Within r2SCAN+U, NiF3 (R-3, no. 148) is found to have a magnetization M of 0.2 μB/atom. Within HSE, KLi(ClO4)2 (P-3, no. 147) is found to have a formation enthalpy of -0.6 eV/atom.